{"compound": "monoclinic HfO2", "space_group": "P21/c", "system": "C on O's site next to Ca on Hf's site, in its lowest form at each charge", "method": "hybrid DFT (HSE06)", "remark": "the supercell may bias an open shell's anisotropy; not checked against measurements", "sensitivity of the defect formation energy to biaxial tensile strain in the (001) plane, charge state -1, electron chemical potential at the VBM [meV/%]": -304, "rate of change of formation energy with axial tensile strain, stress applied along [100] only, charge -1, electron chemical potential at the valence band maximum [meV/%]": -153}